Calculated properties

Within GGA-PBEsol, O5 Ru1 W1 (P4/mmm) is found to have a ρ of 5.075 g/cm^3, an average nearest-neighbor distance of 1.845 Å, a unit-cell edge length a of 5.211 Å and a cell parameter along the c axis of 8.794 Å.